First-principles data

Q: What does DD-PBE0 give for F_O in amorphous In-Ga-Zn-O (In:Ga:Zn = 2:3:1) (threefold O site in the pristine host with Ga at 1.87 Å and In at 2.12 and 2.14 Å, E_F = E_C, ½F2 and ½O2 as references) (remark: a learned potential made the glass; not checked against measurements; one site in one model)?
A: The E_f (q = +1) is -0.70 eV.

Q: What does optB88-vdW//rev-vdW-DF2 give for CH2NC* on Mo(110) (remark: the same calculation in rev-vdW-DF2 missed its lab check)?
A: The E_f [CH4(g)/NH3(g)/H2(g) reference] is 1.88 eV.

Q: What does r²SCAN+rVV10//rev-vdW-DF2 give for adsorbed cyclo-CCHCHCHCHCH on the (0001) surface of cobalt (remark: the same calculation in rev-vdW-DF2 missed its lab check)?
A: The E_form using CH4 gas and H2 gas as references is 6.74 eV.

Q: What does HISS give for amorphous indium gallium oxide (In:Ga = 1:5 in atomic ratio) with interstitial oxygen (mean over sites, E_F = E_c, versus ½O2) (remark: a learned potential made the glass; not checked against measurements, and a related check on crystals missed)?
A: The E_f (q = 0) is 0.98 eV and the E_f (q = -2) is -2.53 eV.

Task: estimate the HSE06 result for O_i near the interfaces of HfO2 with a SiO2 interlayer on Si(001) (6.5 Å into the Si from interface 1, the upper (001) face of Si against SiO2, bonded to 2 Si at charge 0, Fermi level at the VBM of Si, against O2 molecules) (remark: one site in one model; not converged with the cell's size; not checked against measurements).
Answer: E_f (q = 0) -2.75 eV

Task: estimate the RPBE//rev-vdW-DF2 result for Rh(C2H4)2Cp adsorbed on Rh(111) precovered with 10.2 O per nm² (lateral cell area: 1.57 nm²) (remark: the same calculation in rev-vdW-DF2 missed its lab check on clean surfaces).
Answer: formation energy (against Rh(C2H4)2Cp(g)) 0.45 eV

Task: estimate the HSE06 result for an O vacancy near the interface of amorphous HfO2 on amorphous InGaZnO4 (6.3 Å into the amorphous InGaZnO4 from interface 1, at a site bonded to 2 Ga + 1 In, Fermi level at the VBM of amorphous InGaZnO4, against O2 molecules) (remark: one site in one model; not converged with the cell's size; not checked against measurements).
Answer: E_f (q = +1) 2.05 eV

Task: estimate the RPBE//rev-vdW-DF2 result for AlH2(N(CH3)3) adsorption on Al-terminated RuAl(100) (remark: the same calculation in rev-vdW-DF2 missed its lab check).
Answer: formation energy taking Al(s), CH4(g), NH3(g) and H2(g) as the reference states 2.85 eV